Calculations on NH3* → NH2* + H* on Mo(110) precovered with 1.8 CH2CHCH2/nm² (A = 1.12 nm²) with harmonic transition-state theory on optB88-vdW//rev-vdW-DF2 (remark: the same calculation in rev-vdW-DF2 missed its lab check on clean surfaces' barriers) yield a log10(kf/s⁻¹) at 200 °C of 6.4, a log10(kf/s⁻¹) at 300 °C of 7.4, a log10(kf/s⁻¹) at 400 °C of 8.1 and a log10 of the reverse reaction rate per site in s⁻¹ at unit coverages and 300 °C of -1.5.
Calculations on the reaction Ru(C2H5)(Cp)* → Ru(Cp)* + C2H5* on Ru(10-11) with harmonic transition-state theory on optB88-vdW//rev-vdW-DF2 (remark: the same calculation in rev-vdW-DF2 missed its lab check on barriers; the barrier may be far too high, as the path may not begin at the reactant's lowest pose) yield a log10(kf/s⁻¹) at 200 °C of 5.4, a log10(kf/s⁻¹) at 300 °C of 6.7, a log10(kf/s⁻¹) at 400 °C of 7.7 and a log10 of the reverse reaction rate per site in s⁻¹ at unit coverages and 300 °C of 2.9.